First-principles data

compound	system	method	remark	shortest adsorbate-surface C(ads)···O(surf) contact (non-bonded) [Å]	largest Δr(C–F) upon adsorption [Å]
CF2 on the (101) surface of α-cristobalite SiO2 carrying 4.9 Si–CH3 groups per nm²	coverage 0.61 per nm², intact	r2SCAN+rVV10	at best metastable, as a reacted form is lower in r2SCAN+rVV10	2.90	0.004